With DFT-r2SCAN, we obtain for the 119Sn Mössbauer resonance in Pt5Zn2Sn (space group #55) an isomer shift at Sn nuclei (CaSnO3 or SnO2 standard) of 1.24 mm/s, a ΔEQ(Sn) of 0.94 mm/s, a Vzz at the Sn nucleus of 9.90 ×10²¹ V/m² and an EFG asymmetry parameter η at the Sn site of 0.98.

Calculations on the 119Sn Mössbauer resonance in PdPtSn (space group #194) with DFT-r2SCAN yield an isomer shift at Sn nuclei (CaSnO3 or SnO2 standard) of 1.40 mm/s, a ΔEQ(Sn) of -1.23 mm/s, a Vzz at the Sn nucleus of 14.8 ×10²¹ V/m² and an EFG asymmetry parameter η at the Sn site of 0.00.

With DFT-r2SCAN, we obtain for the 119Sn Mössbauer resonance in NbNiSn (space group #216) an isomer shift at Sn nuclei (CaSnO3 or SnO2 standard) of 1.42 mm/s and a ΔEQ(Sn) of 0.00 mm/s.

Calculations on the 119Sn Mössbauer resonance in Hf5ZnSn3 (space group #193) with DFT-r2SCAN yield an isomer shift at Sn nuclei (CaSnO3 or SnO2 standard) of 1.61 mm/s, a ΔEQ(Sn) of -0.64 mm/s, a Vzz at the Sn nucleus of 6.79 ×10²¹ V/m² and an EFG asymmetry parameter η at the Sn site of 0.95.

With DFT-r2SCAN, we obtain for the 119Sn Mössbauer spectrum of Sr2Zn3Al4Sn (space group P-4m2) an isomer shift at Sn nuclei (CaSnO3 or SnO2 standard) of 1.88 mm/s, a ΔEQ(Sn) of 0.86 mm/s, a Vzz at the Sn nucleus of -10.4 ×10²¹ V/m² and an EFG asymmetry parameter η at the Sn site of 0.00.

Calculations on the 119Sn Mössbauer resonance in Pt7SnP2 (space group #139) with DFT-r2SCAN yield an isomer shift at Sn nuclei (CaSnO3 or SnO2 standard) of 1.46 mm/s, a ΔEQ(Sn) of -0.49 mm/s, a Vzz at the Sn nucleus of 5.96 ×10²¹ V/m² and an EFG asymmetry parameter η at the Sn site of 0.00.

Calculations on the 119Sn Mössbauer resonance in Sc8IrSn2 (space group #12) with DFT-r2SCAN yield an isomer shift at Sn nuclei (CaSnO3 or SnO2 standard) of 1.70 mm/s, a ΔEQ(Sn) of -0.86 mm/s, a Vzz at the Sn nucleus of 10.3 ×10²¹ V/m² and an EFG asymmetry parameter η at the Sn site of 0.30.

Calculations on the 119Sn Mössbauer resonance in SrSn3Br8 (space group #166) with r²SCAN+rVV10 yield an isomer shift at Sn nuclei (CaSnO3 or SnO2 standard) of 4.26 mm/s, a ΔEQ(Sn) of -0.23 mm/s, a Vzz at the Sn nucleus of 2.75 ×10²¹ V/m² and an EFG asymmetry parameter η at the Sn site of 0.11.

Calculations on the 119Sn Mössbauer resonance in Au2Zn2Sn (space group #127) with DFT-r2SCAN yield an isomer shift at Sn nuclei (CaSnO3 or SnO2 standard) of 2.58 mm/s, a ΔEQ(Sn) of 1.15 mm/s, a Vzz at the Sn nucleus of -13.8 ×10²¹ V/m² and an EFG asymmetry parameter η at the Sn site of 0.00.

With DFT-r2SCAN, we obtain for the 119Sn Mössbauer resonance in La5Sn3I (space group #193) an isomer shift at Sn nuclei (CaSnO3 or SnO2 standard) of 1.88 mm/s, a ΔEQ(Sn) of -0.68 mm/s, a Vzz at the Sn nucleus of 8.22 ×10²¹ V/m² and an EFG asymmetry parameter η at the Sn site of 0.11.

With r²SCAN+rVV10, we obtain for the 119Sn Mössbauer resonance in Sr2SnBiN (space group #123) an isomer shift at Sn nuclei (CaSnO3 or SnO2 standard) of 2.53 mm/s, a ΔEQ(Sn) of 0.39 mm/s, a Vzz at the Sn nucleus of -4.68 ×10²¹ V/m² and an EFG asymmetry parameter η at the Sn site of 0.00.

With DFT-r2SCAN, we obtain for the 119Sn Mössbauer resonance in Li6HgSn (space group #166) an isomer shift at Sn nuclei (CaSnO3 or SnO2 standard) of 1.85 mm/s, a ΔEQ(Sn) of -0.49 mm/s, a Vzz at the Sn nucleus of 5.94 ×10²¹ V/m² and an EFG asymmetry parameter η at the Sn site of 0.00.

Calculations on the 119Sn Mössbauer resonance in Sc2AgSn4 (space group #139) with DFT-r2SCAN yield an isomer shift at Sn nuclei (CaSnO3 or SnO2 standard) of 2.15 mm/s, a ΔEQ(Sn) of -1.75 mm/s, a Vzz at the Sn nucleus of 18.6 ×10²¹ V/m² and an EFG asymmetry parameter η at the Sn site of 0.94.

Calculations on the 119Sn Mössbauer resonance in Sc3SnTe2 (space group #12) with r²SCAN+rVV10 yield an isomer shift at Sn nuclei (CaSnO3 or SnO2 standard) of 1.88 mm/s and a ΔEQ(Sn) of 0.02 mm/s.

Calculations on the 119Sn Mössbauer spectrum of Hf2SnP (space group R3m) with DFT-r2SCAN yield an isomer shift at Sn nuclei (CaSnO3 or SnO2 standard) of 1.98 mm/s, a ΔEQ(Sn) of 1.89 mm/s, a Vzz at the Sn nucleus of -22.8 ×10²¹ V/m² and an EFG asymmetry parameter η at the Sn site of 0.00.

With DFT-r2SCAN, we obtain for the 119Sn Mössbauer resonance in CaRh2Sn2 (space group #139) an isomer shift at Sn nuclei (CaSnO3 or SnO2 standard) of 1.76 mm/s, a ΔEQ(Sn) of -0.57 mm/s, a Vzz at the Sn nucleus of 6.84 ×10²¹ V/m² and an EFG asymmetry parameter η at the Sn site of 0.00.

Calculations on the 119Sn Mössbauer resonance in BeSnAsP (space group #24) with DFT-r2SCAN yield an isomer shift at Sn nuclei (CaSnO3 or SnO2 standard) of 1.72 mm/s, a ΔEQ(Sn) of 0.17 mm/s, a Vzz at the Sn nucleus of -1.95 ×10²¹ V/m² and an EFG asymmetry parameter η at the Sn site of 0.48.

Calculations on the 119Sn Mössbauer resonance in Ca2Pt2In3Sn (space group #8) with DFT-r2SCAN yield an isomer shift at Sn nuclei (CaSnO3 or SnO2 standard) of 1.80 mm/s, a ΔEQ(Sn) of -0.91 mm/s, a Vzz at the Sn nucleus of 10.8 ×10²¹ V/m² and an EFG asymmetry parameter η at the Sn site of 0.29.

Calculations on the 119Sn Mössbauer resonance in CsLaSn2Br8 (space group #2) with r²SCAN+rVV10 yield an isomer shift at Sn nuclei (CaSnO3 or SnO2 standard) of 3.82 mm/s, a ΔEQ(Sn) of 1.10 mm/s, a Vzz at the Sn nucleus of -13.1 ×10²¹ V/m² and an EFG asymmetry parameter η at the Sn site of 0.28.

With r²SCAN+rVV10, we obtain for the 119Sn Mössbauer resonance in Rb2ZnSnSe4 (space group #121) an isomer shift at Sn nuclei (CaSnO3 or SnO2 standard) of 1.55 mm/s, a ΔEQ(Sn) of 0.34 mm/s, a Vzz at the Sn nucleus of -4.13 ×10²¹ V/m² and an EFG asymmetry parameter η at the Sn site of 0.00.

Calculations on the 119Sn Mössbauer resonance in TmPtSn (space group #189) with DFT-r2SCAN yield an isomer shift at Sn nuclei (CaSnO3 or SnO2 standard) of 1.59 mm/s, a ΔEQ(Sn) of -0.64 mm/s, a Vzz at the Sn nucleus of 7.24 ×10²¹ V/m² and an EFG asymmetry parameter η at the Sn site of 0.68.

Calculations on the 119Sn Mössbauer spectrum of Ba3SnI2 (space group C2/m) with r²SCAN+rVV10 yield an isomer shift at Sn nuclei (CaSnO3 or SnO2 standard) of 1.97 mm/s, a ΔEQ(Sn) of -0.22 mm/s, a Vzz at the Sn nucleus of 2.67 ×10²¹ V/m² and an EFG asymmetry parameter η at the Sn site of 0.09.

Calculations on the 119Sn Mössbauer resonance in K2SnSeS (space group #11) with r²SCAN+rVV10 yield an isomer shift at Sn nuclei (CaSnO3 or SnO2 standard) of 2.51 mm/s, a ΔEQ(Sn) of 1.63 mm/s, a Vzz at the Sn nucleus of -19.2 ×10²¹ V/m² and an EFG asymmetry parameter η at the Sn site of 0.39.

Calculations on the 119Sn Mössbauer resonance in CrSn2F6 (space group #15) with r²SCAN+rVV10 yield an isomer shift at Sn nuclei (CaSnO3 or SnO2 standard) of 3.49 mm/s, a ΔEQ(Sn) of 1.78 mm/s, a Vzz at the Sn nucleus of -21.1 ×10²¹ V/m² and an EFG asymmetry parameter η at the Sn site of 0.31.